First-principles data

Within r2SCAN+U, a hexagonal Zn2Mo3O8(10-13) slab in P63mc (remark: may be polar) is found to have a specific surface energy of 1.30 J/m^2.